{"formula": "amorphous form of InGaZnO4", "case": "Zn atom (neighbours O at 1.92, 1.94, 1.96 and 2.15 Å; nearest metal In at 2.88 Å; 3.4 Å from the defect) at an O vacancy (charge +2; the missing O was bonded to 2 Ga and 1 Zn; nearest metals Zn at 1.8 Å, Ga at 2.2 Å, Ga at 2.3 Å, Zn at 2.9 Å and Zn at 3.4 Å)", "xc": "HSE06 ΔSCF on r2SCAN geometries", "remark": "not checked against measurements; a learned potential made the glass; without the cell's charged background, about 0.2 eV higher per unit of positive charge", "core-level Zn 2p binding-energy shift (relative to its element's mean in the defect-free film) [eV]": -0.13}
{"formula": "SiO2(101) (α-cristobalite, single SiOH: 4.9 nm⁻²)", "case": "C atom (bonded to 3 H and C; one of 4 alike) of intact adsorbed Hf(OEt)4, surface coverage 0.61 nm⁻²", "xc": "r2SCAN ΔSCF on r2SCAN+rVV10 geometries", "remark": "its lab check passed, but had no case like this; at best metastable, as a reacted form is lower", "core-level C 1s binding energy (from the vacuum level of the adsorbate-free surface, calibrated to one measured line) [eV]": 290.11}